FeNiSbI in P3m1 | LAK | magnetic moment: 0.54 μB per atom